With r2SCAN meta-GGA, we obtain for substitutional P on the Al site at the Σ7(321)[-111] symmetric tilt grain boundary in CsCl-type NiAl (boundary loaded with 3.26 solute atoms per nm²) a nearest-neighbour P–Ni spacing (minimum) of 2.23 Å, a nearest-neighbour P–Al spacing (minimum) of 2.63 Å, a phosphorus solute charge by Bader partitioning of -0.81 e and a GB expansion along the plane normal, referenced to the clean GB of -0.05 Å.